Computed values

Crystal; Space group; Case; Theory; Remark; Result; measured
CBrN; Pmmn; under an applied pressure of 1.5 GPa; LAK; -; calculated band gap 5.4 eV; -
C7H6N4S; P-1; at 1 GPa; rVV10; without LO-TO splitting; highest zone-center phonon 3062 cm-1; -
NiGa3; P4_2/mnm; -; GGA-PBEsol; without LO-TO splitting; highest zone-center phonon 310 cm-1; -
SRO (SrRuO3); I4/mcm; under an applied pressure of 1.5 GPa; LDA+SOC; -; magnetic moment 0.2 μB/atom; SrRuO3 (orthorhombic perovskite, Pnma) at ambient pressure: saturation moment per atom = 0.28 μB